compound & symmetry & case & method & remark & result \\
\hline
α-Al2O3 & R-3c & C on O's site, charge +3, spin 1/2, about C1 symmetry, nucleus: Al with 5 O at 1.76 to 2.07 Å and 1 C at 2.16 Å, 2.16 Å from the atom with the most spin & r2SCAN on HSE06 geometries & the sign means little, as η is near 1 & e²qQ/h of ²⁷Al 5.36 MHz \\
aluminum nitride & - & P_Al center, charge -1, spin 1/2, about Cs symmetry, nucleus: Al with 4 N at 1.82 to 1.91 Å, 3.5 Å from the atom with the most spin, mean of 2 alike & r2SCAN on HSE06 geometries & this charge is never the stable one & e²qQ/h of ²⁷Al -6.45 MHz; local spin population from Voronoi analysis 0.002 electrons \\
silicon & - & Al_Si–Au_Si center, charge -1, spin 1/2, about Cs symmetry, nucleus: Al with 3 Si at 2.43 to 2.44 Å and 1 Au at 2.53 Å, part of the defect, 3.77 Å from the atom with the most spin & hybrid DFT (HSE06) & - & e²qQ/h of ²⁷Al 16.4 MHz; ηQ 0.06; local spin population from Voronoi analysis 0.011 electrons; PAW-sphere s spin population of the atom -0.001 electrons; Nd↑ − Nd↓ in the atom's PAW sphere 0.003 electrons \\